First-principles data

mBEEF gives Na₄MoN₂O₂ in P1̄, #2 a calculated largest gap near E_F of 2.870 eV and a calculated HOMO-LUMO energy gap ΔE_HL of 2.870 eV.
LDA (VWN) predicts that Rb₂PoCl₆(101) in I4/m, #87 (film 17.9 angstroms in thickness) has a calculated minimum vertical band gap of 3.413 eV.
HISS gives Rh₂NiAl(110) in Fm3̄m, #225 (film 4.2 angstroms in thickness) a work function Φ of 4.64 eV.
rev-vdW-DF2 gives the neutral C vacancy (VC) (next to 3 Hf and 3 Ta) in Hf₅Ta₂C₇ in P1̄, #2 (relative to the pure elements, supercell of 28 atoms) (remark: doubtful: it includes the strain energy of another functional's geometry) an E_f of 1.57 eV.